Computed values

compound  symmetry  system  theory  remark  result
BP (F-43m) at 3.12% C occupancy of the B site (1.3×10²¹ C atoms per cm³)  -  without spin-orbit coupling, periodic arrangement of neutral dopant atoms, undoped bulk r2SCAN cell dimensions  LAK on r²SCAN geometries  the same calculation in HSE06 missed its lab check; the Fermi level is uncertain  Fermi level above the valence band edge 1.926 eV
polar o-HfO2 with 6.25% of the cations replaced by Sc and 1.56% of the O sites left vacant as compensation  -  biaxially strained (+3%) (001) film, single Hf30Sc2O63 SQS, coherent polarization reversal, O-crossing path through Pbcm (cation planes traversed)  HSE06 on r²SCAN+rVV10 geometries  -  calculated band gap (at the transition state) 4.6 eV
MgAl2O4 in non-crystalline form  -  one H2O molecule, transition-state structure in one cell's limiting constriction, whose centre lies 1.09 Å from the nearest atom of the undistorted network, shortest contact 1.47 Å from guest H to host O  r²SCAN+rVV10  a learned potential made the glass; bonds of the glass change; for the intact gas, which may also react with the glass; the gas reacts beyond the saddle  harmonic wavenumber of the guest with the glass held still (7th highest mode) 540 cm-1; harmonic wavenumber of the guest with the glass held still (8th highest mode) 340 cm-1
amorphous In-Ga-Zn oxide (In:Ga:Zn = 2:1:3)  -  O atom (neighbours Zn at 1.90 Å (which has 4 O), Zn at 1.92 Å (4 O), Zn at 1.99 Å (4 O), In at 2.19 Å (5 O)), defect-free, quenched sample 7, 1 eV broadening, energy scale calibrated to ZnO's measured peak  r²SCAN with a full core hole  not checked against measurements; a learned potential made the glass  peak cross-section of the O K-edge absorption (the only peak) 1.20 Mb
HfO2  -  recoil event initiated on the hafnium sublattice, baddeleyite structure, monoclinic, a < b < c, β = 99°, O coordination 7, 192 atoms at 0 K, recoil vector about 3° from [001], angle to nearest bond 31°, passing the O atom 1.8 Å ahead at a distance of 1.1 Å, individual MD run with 39.1 eV given to the struck atom  r²SCAN molecular dynamics  -  time of the highest potential energy 135.7 fs; distance of the struck atom from its site (at the highest potential energy) 3.76 Å; closest Hf-Hf approach in the cell 2.30 Å; closest Hf-O approach in the cell 1.67 Å; closest O-O approach in the cell 2.06 Å
gaseous CoCp(CO)(CNMe)⁺  -  cation of: carbonyl(cyclopentadienyl)(methyl isocyanide)cobalt  ωB97M-V//ωB97X-D3(BJ)  -  ground-state spin multiplicity 2
InAl3P4  P-43m  La on Al's site, an ordered alloy  HSE06 hybrid DFT  less sure for a partly filled d or f shell; a charge may not be stable; the host's gap may be too narrow  transition level above valence band (+1/0) 0.04 eV; transition level below conduction band (+1/0) 2.36 eV
MgO  #225  Mn_Mg, total spin moment of 3 μB in the +2 charge state and 4 μB in the +1 charge state  HISS  this method missed its lab check  transition level above valence band (+2/+1) 1.85 eV; transition level below conduction band (+2/+1) 5.96 eV
gaseous InF2Cl  -  name: chlorodifluoroindium  binary-encounter-Bethe (BEB) theory on G0W0 levels//ωB97X-D3(BJ)  not checked against measurements  electron energy at the peak of the ionization cross section 98 eV
h-BN  P63/mmc  C on B's site next to N on B's site, at the measured lattice, charge -1, C1 symmetry, local vibrational mode: the only one, mainly a stretch of N-C  r2SCAN meta-GGA  the structure may be metastable in r2SCAN; may lie within the host's longitudinal optical band  isotope shift of the harmonic wavenumber (¹³C in place of ¹²C at the defect's C) -29.6 cm-1; isotope shift of the harmonic wavenumber (¹⁵N in place of ¹⁴N at an N 1.28 Å from the defect's C) -17.0 cm-1
H3PO4-induced splitting of Al(OH)2(H2O)-NHAl(OH)2(H2O) (AlN model cluster) at its Al–N bond under aqueous conditions  -  3 additional explicit water molecules, 1 M etchant, pathway in which the metal first binds the incoming group  r²SCAN-D4/SMD//B3LYP-D4  this method missed its lab check; the change with temperature is unreliable; the metal has fewer neighbors than in many solids, so may react far more easily than its film; the metal may hold too few waters; ωB97M-V's barriers on metals are below measured ones; forms with a further bridge, which can be much lower, were left out  log10 of the Eyring rate per bond in s⁻¹ (80 °C, 1 mol/L of etchant) 5.0; log10 of the Eyring rate per bond in s⁻¹ (160 °C, 1 mol/L of etchant) 6.5
amorphous SiOCN with 11 at.% H (Si40O40N18C10H14 model)  -  reaction Si-N + H2S → Si-SH + H-N of one molecule with one Si-N bond, at one 1.74 Å bond picked for a low transition state, with the attacked Si bonded to 1 O, 1 N and 2 C, and the leaving N to 1 H and 2 Si at angles of 113° and 121° to the bond  r²SCAN+rVV10  barely checked against measurements; the glass is a bond-switching model; probably about 0.2 eV too low, to judge by coupled cluster on molecules; the attacked bond doesn't fully break  transition-state energy (relative to the free gas and the empty glass) 0.33 eV; activation barrier (from the molecule's lowest state beside the bond) 0.76 eV
hafnon (HfSiO4)  -  B_Si–V_O center, charge +2, spin 1/2, about Cs symmetry, nucleus: Hf with 8 O at 2.10 to 2.26 Å, 4.15 Å from the atom with the most spin, mean of 2 alike  DD-PBE0 on HSE06 geometries  the isotropic part lacks core polarization  isotropic ¹⁷⁷Hf hyperfine coupling a -1.70 MHz; axial ¹⁷⁷Hf hyperfine coupling b (A∥ = a + 2b) -0.07 MHz
wurtzite GaN  -  Li_Ga–S_N center, total spin moment of 1 μB in the 0 charge state and 0 μB in the -1 charge state  r2SCAN meta-GGA  this method missed its lab check  transition level above valence band (0/-1) 0.35 eV; transition level below conduction band (0/-1) 2.01 eV
diamond-cubic Ge  #227  C_Ge–V_Ge center, at the measured lattice, charge -2, spin 1, about Cs symmetry, nucleus: Ge with 4 Ge at 2.46 to 2.52 Å, 4.87 Å from the atom with the most spin, mean of 2 alike  HSE06 hybrid DFT  the isotropic part lacks core polarization  isotropic ⁷³Ge hyperfine coupling a -13.8 MHz; axial ⁷³Ge hyperfine coupling b (A∥ = a + 2b) -1.76 MHz
quartz-type GeO2  -  P_O  r²SCAN with HSE06 band edges  not converged with the cell's size; an unsure finite-size correction; the host's gap may be too narrow; this method missed its lab check  transition level above valence band (+7/+3) 0.97 eV; transition level below conduction band (+7/+3) 4.52 eV